WP2 (Cmc21) (+1.2% uniaxial strain along [100]) was studied in PET-OMAD-S (machine-learned potential), where its E_strain equals 1.450 meV per atom and its σ (uniaxial, tension positive) equals 2.673 GPa.
cubic ordered V3Ge0.5Si0.5 (Pm-3) (-0.5% uniaxial strain along [001]) was studied in PET-OMat-S (machine-learned potential), where its E_strain equals 0.181 meV per atom and its σ (uniaxial, tension positive) equals -0.763 GPa.
rhombohedral ordered PbS0.75Se0.25 (R-3m) (-4.5% biaxial strain in the (0001) plane) was studied in r2SCAN, where its E_strain equals 30.07 meV per atom and its mean in-plane normal stress in the tension-positive convention equals -4.050 GPa.
monoclinic ordered WS1.2Se0.8 (Cm) (-0.8% biaxial strain in the (001) plane) was studied in PET-OMat-S+D3(BJ) (machine-learned potential), where its E_strain equals 0.929 meV per atom and its mean in-plane normal stress in the tension-positive convention equals -1.048 GPa.